formula  space group  system  theory  result
Ba$_3$O$_7$Sr$_4$  Immm  -3.6% uniaxial strain along [001], other dimensions held  rigid-ion Morse (force field)  total energy per atom referenced to zero strain 8.928 meV/atom; uniaxial tensile stress (negative in compression) -4.410 GPa
Ge$_2$La$_2$NbTi  P$\bar{4}$m2  -  HSE06  calculated band-gap energy 0.00 eV
MnTe (manganese telluride)  Cmc2$_1$  +1.2% biaxial strain in the (100) plane  HSE06  net magnetization 0.00 μB/atom
TiNb5N3  Cm  -  HSE06  ΔH$_f$ -1.14 eV/atom